DFT results

[Ge(C3H4O3)(OH)2(H2O)](aq), trigonal bipyramidal, singlet, ligand bound by 1 alcohol O and 1 carboxyl O; ligand, in any protonation state: L-lactate
functional: ωB97M-V/SMD//B3LYP-D4 with no outer waters
Wiberg bond order from Ge to the ligand's alcohol O: 0.71
Wiberg bond order of the Ge–O(carboxyl) bond: 0.51
minimum germanium–hydroxide Wiberg bond index: 0.76
highest Wiberg bond index (WBI) between Ge and a hydroxide ligand: 0.77
Ge–OH2 Wiberg bond index: 0.34